Q: What does r²SCAN give for tetragonal Nb2MoSn [P4_2/mmc]?
A: The total solar absorptance of a smooth, flat surface is 39 %, the plasmonic quality factor −ε1/ε2 at 633 nm is 0.00, the reflectivity at 633 nm is 56 %, the visible light transmittance of a film 10 nm thick is 16 %, the reflectance difference between polarizations at 633 nm is 1 points and the ⟨ε2^inter⟩ (λ = 800–2500 nm) is 52.5.

Task: estimate the r2SCAN+rVV10 result for Hg7Sb2 [R-3].
Answer: total solar absorptance of a smooth, flat surface 29 %, plasmonic quality factor −ε1/ε2 at 633 nm 0.62, reflectivity at 633 nm 75 %, visible light transmittance of a film 10 nm thick 14 %, reflectance difference between polarizations at 633 nm 3 points and ⟨ε2^inter⟩ (λ = 800–2500 nm) 69.2

Task: estimate the r²SCAN result for Pd4ZnAl3 [Im-3m].
Answer: total solar absorptance of a smooth, flat surface 23 %, plasmonic quality factor −ε1/ε2 at 633 nm 4.02, reflectivity at 633 nm 86 %, visible light transmittance of a film 10 nm thick 68 % and reflectance difference between polarizations at 633 nm 0 points

Q: What does r2SCAN+rVV10 give for hexagonal ordered Cs0.5K0.5Au [P-6m2]?
A: The total solar absorptance of a smooth, flat surface is 58 %, the plasmonic quality factor −ε1/ε2 at 1064 nm is 1.53, the reflectivity at 1064 nm is 50 %, the visible light transmittance of a film 10 nm thick is 88 % and the reflectance difference between polarizations at 1064 nm is 69 points.